DFT results

According to DFT (PBE), Nb<sub>2</sub>CN (P4/mmm) (+1.5% uniaxial strain along [100]) has a volume per atom of 11.1 Å3/atom.